Computed values

Calculations on the band of the twist of NH2 bonded to Hf and Si (mixed with the wag of NH2 bonded to Hf and Si; the higher in wavenumber of 2 such; one mode per cell) at the reacting site before the step N-HfCl2(NH2)* + NH3 → N-HfCl(NH2)2* + HCl (earlier: HfCl4 binds at N-H and loses Cl as HCl, then NH3 replaces the grafted group's Cl with NH2, releasing HCl) on β-Si3N4(0001) with NH2 and NH coverages of 6.0 and 6.0 nm⁻² (cell area 1.5 nm²) with rev-vdW-DF2 (remark: such values missed their lab check in r2SCAN+rVV10) yield a vibrational frequency in the harmonic approximation of 1078 cm-1.

With HSE, we obtain for the Zr_Ga defect in GaAs (charge 0, spin 1/2, about D2 symmetry, nucleus: Ga with 4 As at 2.45 Å, 8.03 Å from the atom with the most spin, mean of 4 alike) (remark: the isotropic part lacks core polarization) a Fermi contact term for ⁶⁹Ga of 4.64 MHz and an axial hyperfine coupling constant b of ⁶⁹Ga (with A∥ = a + 2b) of 0.18 MHz.

Calculations on the H_i defect in wurtzite BeO in P63mc (total magnetization (μB): 0 for q = +1, 1 for q = 0, metastable minimum for q = 0) with HSE06 + one-dimensional multiphonon theory (remark: one charge is never the lowest (negative U); from an extrapolated curve; near or past the s-wave limit, so it only shows fast capture; such values missed their lab check badly, and real capture can be far faster) yield a σ_n(T = 300 K) for direct multiphonon capture of an electron at a defect of charge +1 of 6.7e-13 cm², a σ_n(T = 150 K) for direct multiphonon capture of an electron at a defect of charge +1 of 1.4e-12 cm², a σ_n(T = 450 K) for direct multiphonon capture of an electron at a defect of charge +1 of 4.4e-13 cm², an electron capture coefficient C_n at 300 K by direct multiphonon capture, initial charge state +1 of 1e-05 cm³/s and a local Arrhenius activation energy of the electron-capture cross-section σ_n at about 300 K, trap charge +1 before capture of -0.03 eV.

With r2SCAN + T-matrix and Boltzmann transport, we obtain for the Zn_i defect in GaSb (neutral defects at 1e20 cm⁻³) (remark: this method missed its lab check) a phononic thermal conductivity k_ph at 200 K of 22.6 W m⁻¹ K⁻¹, a phononic thermal conductivity k_ph at 400 K of 13.1 W m⁻¹ K⁻¹ and a phononic thermal conductivity k_ph at 600 K of 9.31 W m⁻¹ K⁻¹.

Calculations on vacancy-assisted calcium migration in PtAl2 in Fm-3m (Al sublattice, paired with V_Al, rich limits at the elemental references or the onset of spontaneous vacancy formation, other compounds not considered) with optB86b-vdW on r2SCAN geometries (remark: the same calculation in r2SCAN missed its lab check; diffusion in real samples may be far faster) yield a Pt-rich activation energy for diffusion via equilibrium vacancies of 1.34 eV and an Al-rich activation energy for diffusion via equilibrium vacancies of 2.67 eV.

Calculations on an O atom (bonded to 3 In; 2.85 Å from the defect) at an O vacancy holding one H (charge +1; as H on metal; the missing O was bonded to 4 In; nearest metals In at 2.0 Å, In at 2.3 Å, In at 2.5 Å, In at 2.9 Å and Zn at 3.4 Å) in amorphous In-Zn-O with In:Zn = 5:1 with r²SCAN (remark: such values missed their lab check; a learned potential made the glass) yield a C_Q(¹⁷O) of 3.53 MHz and an EFG asymmetry parameter η of 0.58.

Calculations on the reaction Ti(N(CH3)2)3(Cp)* → Ti(N(CH3)2)3* + (Cp)* on Si-terminated C54-TiSi2(111) precovered with 3.3 N(CH3)2 per nm² (surface cell area 1.82 nm²) with RPBE//rev-vdW-DF2 (remark: it binds differently on the clean surface) yield a difference in gas-referenced transition-state energy between the covered and clean surfaces (covered − clean) of 2.51 eV.

Calculations on cubic SrTiO3 (Pm-3m) doped with Nb on 12.5% of the Ti sites (2.1×10²¹ cm⁻³) (neutral dopants in a periodic supercell, undoped r2SCAN lattice parameters, without SOC) with TASK on r2SCAN geometries (remark: not checked against measurements; forms that distort the whole host were lower) yield an E_F relative to the CB edge of 0.251 eV.

With LAK on r2SCAN geometries, we obtain for a Ga atom (neighbours O at 1.82, 1.82 and 1.88 Å; H at 1.62 Å; nearest metal Zn at 2.85 Å; 1.62 Å from the defect) at an O vacancy holding one H (charge +1; as H on metal; the missing O was bonded to 1 Ga and 3 Zn; nearest metals Ga at 1.7 Å, Zn at 2.0 Å, Zn at 2.1 Å, Zn at 2.6 Å and Zn at 3.4 Å) in amorphous oxide with a metal composition of In:Ga:Zn = 1:3:6 (remark: such values missed their lab check; a learned potential made the glass) a ⁷¹Ga quadrupole coupling C_Q (eQV_zz/h) of 10.1 MHz and an EFG asymmetry parameter η of 0.25.

Calculations on the Ti_Ga–Li_Ga center in β-Ga2O3 (charge +2, spin 3/2, on the Ga site with 4 O at a mean 1.84 Å and the Ga site with 6 O at a mean 2.00 Å, about Cs symmetry, nucleus: Ga with 6 O at 1.93 to 2.05 Å, 2.03 Å from the atom with the most spin, mean of 2 alike) with DD-PBE0 on HSE06 geometries (remark: the ground state is unsure) yield a nuclear quadrupole coupling constant (NQCC) of gallium-69 of 13.2 MHz and an integrated spin magnetization in the atom's Voronoi volume of -0.007 electrons.

Calculations on Bi on Ge's site next to a vacancy of Ge in diamond-cubic Ge in Fd-3m (at the measured lattice, charge -2, spin 1/2, about Cs symmetry, nucleus: Ge with 4 Ge at 2.45 to 2.48 Å, 4.26 Å from the atom with the most spin, mean of 2 alike) with HSE (remark: probably depends on the cell's size; sensitive to the k-mesh; the isotropic part lacks core polarization) yield a ⁷³Ge Fermi contact hyperfine interaction of -6.98 MHz and an anisotropic ⁷³Ge hyperfine coupling constant b (A∥ = a + 2b) of -2.01 MHz.

With harmonic transition-state theory on optB88-vdW//rev-vdW-DF2, we obtain for the reaction MoO2(acac)2* + H* → MoO2(acac)* + Hacac* on Mo(110) precovered with 4.6 H per nm² (1.75 nm² cell, Hacac: acetylacetone (enol), acac: acetylacetonate) (remark: the same calculation in rev-vdW-DF2 missed its lab check on clean surfaces' barriers; an adsorbed state may be short-lived; the barrier may be too high, as the path starts above the reactants' lowest state; the barrier may be too low, as DFT didn't follow the whole path; a lower path may have been missed; only an estimate, as no saddle converged; may be too fast, as any rise to the separated fragments isn't counted) a base-10 logarithm of the per-site forward rate constant in s⁻¹ at 200 °C and unit coverages of -8.6, a base-10 logarithm of the per-site forward rate constant in s⁻¹ at 300 °C and unit coverages of -4.6 and a base-10 logarithm of the per-site forward rate constant in s⁻¹ at 400 °C and unit coverages of -1.8.

Calculations on F migration by the interstitial mechanism in Ti2AlC in P63/mmc (at the highest saddle for diffusion in three dimensions, F next to 6 Ti, host C displaced off the lattice sites) with r²SCAN yield a net Bader charge of fluorine of -0.89 e and a volume of the F atom's Bader basin of 9.3 Å³.

Calculations on an N atom (in C8H21N2Si; bonded to H, C and Si) of reacted SiH2(NHtBu)2 (split into C8H21N2Si (on Si) and H (on Si)) on bare Si(100), with buckled dimers (p(2×2)) (coverage 0.42 per nm²) with r2SCAN on r2SCAN+rVV10 geometries (remark: other products may be lower) yield an atoms-in-molecules (AIM) charge on N in the ground state of -1.59 e, a net Bader charge of the core-ionized nitrogen atom, core-hole charge included of -1.39 e and a ΔN_Bader of the adsorbate (core-hole state minus ground state, overestimates charge transfer) of 0.45.

Calculations on the reaction CH3C* → CH3* + C* on Mo/Si-terminated tetragonal MoSi2(110) with optB88-vdW//rev-vdW-DF2 (remark: the same calculation in rev-vdW-DF2 missed its lab check) yield an E_a from the adsorbed reactant of 1.84 eV.

Calculations on an antiparallel bilayer of H-WTe2 on SnS2 sliding from AbC AcA to AbC BaB stacking (sites lettered from the bottom, anions in capitals, strained to a common lattice) with rev-vdW-DF2 (remark: not checked against measurements) yield a lattice constant of 3.596 Å.

With CCSD(T)//ωB97X-D3(BJ), we obtain for the gas-phase dissociative ionization e⁻ + AlCl2(OCH2CF3) → AlCl2⁺ + OCH2CF3 + 2 e⁻ (remark: not checked against measurements) a thermochemical threshold E_th(0 K) of 12.97 eV.

Calculations on gas-phase ligand exchange between WH2(O)Cl2 and SiH4 to form WH3(O)Cl and SiH3Cl with ωB97X-D3(BJ) yield an entropy of reaction at 298 K and 1 bar of 16.0 J/(mol K) and a zero-point energy correction to the reaction enthalpy of 2.4 kJ mol⁻¹.

With HSE, we obtain for (CH3)_Te in free-standing monolayer 2H-MoTe2 (remark: the same atoms are lower as another defect; such sites, shapes and spins missed their lab check) a total magnetic moment (spin only) in charge state +1 of 0.0 Bohr magnetons, a total magnetic moment (spin only) in charge state 0 of 1 Bohr magnetons and a total magnetic moment (spin only) in charge state -1 of 2 Bohr magnetons.

With RPBE//rev-vdW-DF2, we obtain for Si2Cl6* dissociating to SiCl2SiCl3* + Cl* on Co/Si-terminated CoSi(100) at 2.6 acac/nm² (1.56 nm² cell, acac: acetylacetonate) (remark: getting through the layer probably has a higher barrier) a transition-state energy relative to the gas-phase reactant of 2.43 eV.

Calculations on gaseous Sc(iPr)Cl2 (name: dichloro(isopropyl)scandium) with binary-encounter-Bethe (BEB) theory on Hartree-Fock orbitals with an ωB97M-V threshold (remark: not checked against measurements) yield a maximum total electron-impact ionization cross section of 17.5 Å² and an electron energy E_max at peak ionization cross section of 72 eV.

With rev-vdW-DF2, we obtain for CH adsorbed on Al-terminated NiAl(100) a minimum adsorbate–surface C–Al distance of 2.15 Å and an adsorbate C–H bond length of 1.11 Å.

With LAK on r2SCAN geometries, we obtain for an O atom (bonded to 3 In and 1 Zn; 2.68 Å from the defect) at an O vacancy (charge 0; the missing O was bonded to 2 In and 1 Ga; nearest metals In at 1.7 Å, In at 1.9 Å, Ga at 2.6 Å, Ga at 3.1 Å and Ga at 3.4 Å) in amorphous oxide with a metal composition of In:Ga:Zn = 3:2:1 (remark: such values missed their lab check; a learned potential made the glass) a C_Q(¹⁷O) of -2.19 MHz.

Calculations on the W_i defect in zincblende BP in F-43m (neutral defects at 1e20 cm⁻³) with r2SCAN + T-matrix and Boltzmann transport (remark: this method missed its lab check; rough, as a distortion around the defect is nearly unstable; its structure depends on the supercell's size) yield an average phonon-defect scattering rate at 1.5 THz of 8.0 ns⁻¹, an average phonon-defect scattering rate at 2 THz of 73 ns⁻¹, an average phonon-defect scattering rate at 3 THz of 390 ns⁻¹, an average phonon-defect scattering rate at 4 THz of 350 ns⁻¹, an average phonon-defect scattering rate at 6 THz of 330 ns⁻¹ and an average phonon-defect scattering rate at 8 THz of 220 ns⁻¹.

Calculations on the polar Pca2₁ phase of HfO2 with 12.5 cat.% Gd and compensating vacancies on 3.12% of O sites (in-plane lattice fixed to the polar phase's (001) plane at 0% biaxial strain, most stable orientation of this phase, one Hf28Gd4O62 special quasirandom structure) with HSE06 on r2SCAN+rVV10 geometries (remark: not checked against measurements) yield an energy relative to the polar o-phase (Pca2_1) film of 0.0 meV per formula unit.

Calculations on a freestanding (0001) thin film (t = 1.08 nm) of Os in P63/mmc (slab of 5 atomic layers, ordered Cl adlayer (7.7 atoms/nm²) on the top surface) with PBEsol on rescaled r2SCAN geometries yield an electronic density of states D(E_F) per atom of the conducting material of 1.03 states/(eV atom).

Calculations on P-doped 2H-WSe2 (P63/mmc) with 2.08% of Se sites substituted (6.7×10²⁰ cm⁻³) (bulk layered compound, periodic impurities in the neutral charge state, lattice vectors from r2SCAN+rVV10 before doping, SOC off) with LAK on r2SCAN+rVV10 geometries (remark: not checked against measurements; the sampled k-points may miss some valleys) yield a Fermi level position below the valence band maximum of 0.296 eV and an ε_c − ε_F of 1.409 eV.

Calculations on the S_C–C_Si center in 4H-SiC (4H polytype, charge +1, spin 1/2, on the hexagonal site of C and the quasi-cubic site of Si, about Cs symmetry, nucleus: C with 3 C at 1.56 to 1.58 Å, part of the defect and with the most spin) with r2SCAN on HSE06 geometries yield an integrated spin magnetization in the atom's Voronoi volume of 0.564 electrons.

With r²SCAN, we obtain for hydrogen interstitial (H_i) in amorphous In-La oxide with In:La = 5:1 (charge state -1, H–In bonds 1.79 and 2.11 Å, H–La bond 2.64 Å, shortest H–O distance 2.34 Å) (remark: a learned potential made the glass; this method's wavenumbers just missed their lab check) a top harmonic frequency among the H vibrations of 1594 cm-1 and a q_Bader(H) of -0.43 e.

Calculations on an additional Co atom in organosilicate glass (SiCOH) containing one CH3 group for every three Si (charge state 0, averaged over the lowest-energy site in each cell) with r2SCAN+rVV10 on r2SCAN geometries (remark: not checked against measurements; the glass is a bond-switching model) yield an E_sol (ref. bulk Co) of 3.54 eV and an incorporation energy relative to an isolated Co atom of -1.35 eV.

Calculations on the reaction Cu(dmae)* → Cu vacancy + Cu(dmae)(g) (dmae = 2-dimethylaminoethoxide) at a top Cu atom (originally bonded to 3 Cl) on CuCl (110) (1.60 nm² surface cell) with RPBE//r2SCAN+rVV10 (remark: not checked against measurements; the whole slab distorted, so it may not be the real surface) yield an etch product desorption energy of 1.50 eV.

Calculations on S on O's site next to a vacancy of Si in alpha-quartz SiO2 in P3221 (charge -1, spin 1/2, about C1 symmetry, nucleus: Si with 4 O at 1.58 to 1.65 Å, 3.23 Å from the atom with the most spin) with HSE (remark: this charge is never the stable one; the isotropic part lacks core polarization) yield a ²⁹Si HFC A_xx (principal value of smallest magnitude) of 3.18 MHz, a ²⁹Si principal hyperfine coupling constant (intermediate in magnitude) of 4.23 MHz and a ²⁹Si principal hyperfine coupling constant of largest magnitude of -4.65 MHz.